Simulation summary

r²SCAN run on ZrB2 (P6/mmm), In migration by the vacancy mechanism, on Zr's site, paired with a vacancy of Zr finished: q_Bader(In) at the transition state = 0.72 e, m_In at the TS = 0 Bohr magnetons, relaxation volume at the saddle point = 4.4 Å3, d_min(In-B) at the TS = 2.42 Å, d_min(In-Zr) at the TS = 2.71 Å
r²SCAN run on Ta4N3 (I4/mmm), indium diffusing interstitially, vacancy-ordered rock-salt structure finished: q_Bader(In) at the transition state = -0.44 e, m_In at the TS = 0 Bohr magnetons, relaxation volume at the saddle point = 28.2 Å3, d_min(In-Ta) at the TS = 2.35 Å, d_min(In-N) at the TS = 2.67 Å